Computed values

Crystal, Symmetry, Functional, Remark, Result
Pd4SiGe3, Pm, MACE-MPA-0 (machine-learned potential), -, shear modulus (Hill average) 43.67 GPa; Young's modulus (Hill average) 116.4 GPa; highest zone-centre vibration of the computed cell 290.1 cm⁻¹; energy of mixing from PdSi and PdGe in the Pnma structure 5.453 meV/atom; Poisson's ratio (Hill average) 0.333; longitudinal speed of sound in a polycrystal 4.469 km/s
B1 CdO, -, PBE+D3, -, shear modulus (Hill average) 43.51 GPa; Young's modulus (Hill average) 116.8 GPa; elastic constant C11 181.5 GPa; elastic constant C12 95.03 GPa; elastic constant C44 43.69 GPa; Poisson's ratio (Hill average) 0.343
Ru₂GeSi, P2₁, PET-OMat-S (machine-learned potential), -, shear modulus (Hill average) 78.59 GPa; Young's modulus (Hill average) 205.7 GPa; Poisson's ratio (Hill average) 0.309; longitudinal speed of sound in a polycrystal 5.613 km/s; transverse speed of sound in a polycrystal 2.954 km/s; elastic Debye temperature 408.4 K
Ca₂SbCl, P3m1, PET-OMAD-S (machine-learned potential), -, shear modulus (Hill average) 8.47 GPa; Young's modulus (Hill average) 23.24 GPa; elastic constant C11 49.09 GPa; elastic constant C12 20.96 GPa; elastic constant C13 20.10 GPa; elastic constant C33 49.90 GPa
Be₄CuZn, F4̄3m, MACE-MPA-0 (machine-learned potential), -, shear modulus (Hill average) 114.2 GPa; Young's modulus (Hill average) 273.4 GPa; elastic constant C11 301.3 GPa; elastic constant C12 74.61 GPa; elastic constant C44 114.9 GPa
Pb4SnSe5, I4/mmm, SevenNet-l3i5 (machine-learned potential), -, shear modulus (Hill average) 21.38 GPa; Young's modulus (Hill average) 55.50 GPa; elastic constant C11 73.14 GPa; elastic constant C12 47.45 GPa; elastic constant C13 16.64 GPa; elastic constant C33 103.7 GPa
HfZr₂N₃, C2/m, MACE-MPA-0 (machine-learned potential), -, shear modulus (Hill average) 130.8 GPa; Young's modulus (Hill average) 335.8 GPa; Poisson's ratio (Hill average) 0.284; longitudinal speed of sound in a polycrystal 6.841 km/s; transverse speed of sound in a polycrystal 3.758 km/s; elastic Debye temperature 544.1 K
Al₄MgZnO₈, F4̄3m, PBE+D3, -, shear modulus (Hill average) 93.59 GPa; Young's modulus (Hill average) 240.0 GPa; highest zone-centre vibration of the computed cell 758.0 cm⁻¹; energy of mixing from Al2ZnO4 and Al2MgO4 in the Fd-3m structure -1.437 meV/atom; Poisson's ratio (Hill average) 0.282; longitudinal speed of sound in a polycrystal 8.799 km/s
TaNb3N4, Fmm2, MACE-MPA-0 (machine-learned potential), -, shear modulus (Hill average) 175.3 GPa; Young's modulus (Hill average) 460.0 GPa; Poisson's ratio (Hill average) 0.312
Cd4Te3S, P-43m, Stillinger-Weber (force field), -, shear modulus (Hill average) 23.25 GPa; Young's modulus (Hill average) 59.79 GPa; energy of mixing from CdTe and CdS in the F-43m structure 23.63 meV/atom; Poisson's ratio (Hill average) 0.286; longitudinal speed of sound in a polycrystal 3.689 km/s; transverse speed of sound in a polycrystal 2.021 km/s
Si5C3SnGe, Cm, MACE-MPA-0 (machine-learned potential), -, shear modulus (Hill average) 44.12 GPa; Young's modulus (Hill average) 117.4 GPa; highest zone-centre vibration of the computed cell 690.8 cm⁻¹; Poisson's ratio (Hill average) 0.330; longitudinal speed of sound in a polycrystal 6.475 km/s; transverse speed of sound in a polycrystal 3.260 km/s
ScAl₂InO₆, R3, SevenNet-l3i5 (machine-learned potential), -, shear modulus (Hill average) 91.95 GPa; Young's modulus (Hill average) 234.5 GPa; elastic constant C11 350.2 GPa; elastic constant C12 156.3 GPa; elastic constant C13 90.97 GPa; elastic constant C33 237.3 GPa
Pd₃Pt₂NiSi₃, Pm, MACE-MPA-0 (machine-learned potential), -, shear modulus (Hill average) 49.87 GPa; Young's modulus (Hill average) 137.2 GPa; highest zone-centre vibration of the computed cell 377.7 cm⁻¹; Poisson's ratio (Hill average) 0.376; longitudinal speed of sound in a polycrystal 4.724 km/s; transverse speed of sound in a polycrystal 2.108 km/s
CoAg2Cu, C2/m, SevenNet-0 (machine-learned potential), -, shear modulus (Hill average) 29.84 GPa; Young's modulus (Hill average) 82.23 GPa; Poisson's ratio (Hill average) 0.378; longitudinal speed of sound in a polycrystal 4.029 km/s; transverse speed of sound in a polycrystal 1.786 km/s; elastic Debye temperature 243.3 K
TiMoN₂, P6̄m2, PET-MAD-S 1.6 (machine-learned potential), -, shear modulus (Hill average) 171.7 GPa; Young's modulus (Hill average) 414.8 GPa; elastic constant C11 471.1 GPa; elastic constant C12 157.7 GPa; elastic constant C13 91.72 GPa; elastic constant C33 508.2 GPa
AlGaP2, P-4m2, GFN1-xTB (tight binding), -, shear modulus (Hill average) 37.49 GPa; Young's modulus (Hill average) 95.30 GPa; highest zone-centre vibration of the computed cell 368.5 cm⁻¹; energy of mixing from GaP and AlP in the F-43m structure -46.38 meV/atom; Poisson's ratio (Hill average) 0.271; longitudinal speed of sound in a polycrystal 6.302 km/s
Hg₄SeS₃, P4̄3m, AM05, doubtful, shear modulus (Hill average) 11.69 GPa; Young's modulus (Hill average) 32.75 GPa; Poisson's ratio (Hill average) 0.400; longitudinal speed of sound in a polycrystal 3.071 km/s; transverse speed of sound in a polycrystal 1.252 km/s; elastic Debye temperature 140.3 K
Ti2PdZn, P4mm, PET-OMat-S (machine-learned potential), -, shear modulus (Hill average) 52.77 GPa; Young's modulus (Hill average) 138.8 GPa; elastic constant C11 162.7 GPa; elastic constant C12 108.8 GPa; elastic constant C13 107.0 GPa; elastic constant C33 154.9 GPa
In₂Ga₃PAs₄, I4̄m2, DFT (PBEsol), -, shear modulus (Hill average) 36.29 GPa; Young's modulus (Hill average) 91.87 GPa; elastic constant C11 120.7 GPa; elastic constant C12 25.64 GPa; elastic constant C13 49.04 GPa
B6P5N, P31m, MACE-MPA-0 (machine-learned potential), -, shear modulus (Hill average) 96.45 GPa; Young's modulus (Hill average) 239.6 GPa; highest zone-centre vibration of the computed cell 557.9 cm⁻¹; energy of mixing from BN and BP in the P63mc structure 211.5 meV/atom; Poisson's ratio (Hill average) 0.242; Vickers hardness (empirical estimate) 14.56 GPa
Ir4Al3Ga, Im-3m, PET-OMAD-S (machine-learned potential), -, shear modulus (Hill average) 100.9 GPa; Young's modulus (Hill average) 263.5 GPa; highest zone-centre vibration of the computed cell 330.0 cm⁻¹; energy of mixing from IrGa and IrAl in the Pm-3m structure 3.422 meV/atom; Poisson's ratio (Hill average) 0.306; longitudinal speed of sound in a polycrystal 5.045 km/s
Cd₄Se₃S, P4̄3m, SevenNet-0 (machine-learned potential), -, shear modulus (Hill average) 13.83 GPa; Young's modulus (Hill average) 37.74 GPa; energy of mixing from CdS and CdSe in the F-43m structure 1.961 meV/atom
Sn3STe2, P-3m1, DFT (PBEsol), doubtful, shear modulus (Hill average) 30.23 GPa; Young's modulus (Hill average) 75.70 GPa; elastic constant C11 90.34 GPa; elastic constant C12 26.61 GPa; elastic constant C13 38.54 GPa; elastic constant C33 70.28 GPa
YScAl₂N₄, P1, MACE-MPA-0 (machine-learned potential), -, shear modulus (Hill average) 89.80 GPa; Young's modulus (Hill average) 214.0 GPa; highest zone-centre vibration of the computed cell 651.1 cm⁻¹; energy of mixing from YSc3N4 and YAl3N4 in the C2/m structure 44.43 meV/atom; Poisson's ratio (Hill average) 0.192; longitudinal speed of sound in a polycrystal 7.273 km/s